First-principles data

* MnGeO4 (C2/m): rVV10 ΔE_f -1.67 eV per atom
* HfRhGa (P-62m): DFT-r2SCAN ΔE_f -0.88 eV per atom
* MoAgCl6 (R-3): BEEF-vdW (remark: doubtful: it includes the strain energy of another functional's geometry) ΔE_f -0.83 eV per atom
* V2Sn (I4/mmm): DFT-r2SCAN ΔE_f -0.09 eV per atom
* ordered Sn0.25Ge0.75S0.5Te0.5 (R-3m): DFT-PBEsol ΔE_f -0.21 eV per atom
* InAu3O6 (P-1): DFT-PBEsol (remark: doubtful: it relaxed to a cell whose proportions differ from the given one's by over 8%) ΔE_f -0.57 eV per atom
* CuZnGa2 (Cmcm): DFT-r2SCAN ΔE_f 0.01 eV per atom
* Zr3Ni4Sb2As2 (I-42m): AM05 (remark: doubtful: it includes the strain energy of another functional's geometry) ΔE_f -0.63 eV per atom
* UNiAs2 (P4/nmm): DFT-r2SCAN (remark: not the ground state; doubtful: it includes the strain energy of another functional's geometry) ΔE_f -0.73 eV per atom
* EuPd6Bi (Cmmm): DFT-r2SCAN (remark: doubtful: it includes the strain energy of another functional's geometry) ΔE_f -0.41 eV per atom
* ordered Mg0.25Zn0.75S0.25Te0.75 (R3m): PET-OMat-S (machine-learned potential) ΔE_f -0.59 eV per atom
* NaAlSiTe4 (I-4): DFT-HSE06 ΔE_f -0.50 eV per atom